{"formula": "InAg3F6", "sg": "P2_1/c, no. 14", "xc": "an optimally tuned hybrid (PBE-based)", "optimally tuned short-range exact-exchange fraction [%]": 45.3, "Wannier function spread (tuning orbital) [Å²]": 2.36}
{"formula": "SnCdAg2Te3S", "sg": "Cm, no. 8", "xc": "an optimally tuned hybrid (PBE-based)", "optimally tuned short-range exact-exchange fraction [%]": 31.1, "Wannier function spread (tuning orbital) [Å²]": 3.22}
{"formula": "Ta2ThO7", "sg": "C2/m, no. 12", "xc": "an optimally tuned hybrid (PBE-based)", "optimally tuned short-range exact-exchange fraction [%]": 24.6, "Wannier function spread (tuning orbital) [Å²]": 1.09}
{"formula": "NbInO3", "sg": "C2/m, no. 12", "xc": "an optimally tuned hybrid (PBE-based)", "optimally tuned short-range exact-exchange fraction [%]": 47.0, "Wannier function spread (tuning orbital) [Å²]": 2.57}
{"formula": "Ag2BaO2", "sg": "I4_1/amd, no. 141", "xc": "an optimally tuned hybrid (PBE-based)", "optimally tuned short-range exact-exchange fraction [%]": 18.7, "Wannier function spread (tuning orbital) [Å²]": 1.42}
{"formula": "Ba2ZnMoO6", "sg": "Fm-3m", "xc": "an optimally tuned hybrid (PBE-based)", "optimally tuned short-range exact-exchange fraction [%]": 18.2, "Wannier function spread (tuning orbital) [Å²]": 1.59}
{"formula": "ordered In0.5Ga0.5Se", "sg": "P3m1, no. 156", "xc": "an optimally tuned hybrid (PBE-based)", "optimally tuned short-range exact-exchange fraction [%]": 25.1, "Wannier function spread (tuning orbital) [Å²]": 2.85}
{"formula": "PtIn6Ga2O8", "sg": "Fm-3m", "xc": "an optimally tuned hybrid (PBE-based)", "optimally tuned short-range exact-exchange fraction [%]": 27.3, "Wannier function spread (tuning orbital) [Å²]": 2.73}